Calculated properties

GGA-PBEsol gives BaGa2Pd3 [P6/mmm, #191] an enthalpy of formation of -0.76 eV atom⁻¹.

DFT-LDA predicts that SnV5 [Cmmm, #65] (remark: doubtful: it includes the strain energy of another functional's geometry) has an enthalpy of formation of -0.03 eV atom⁻¹.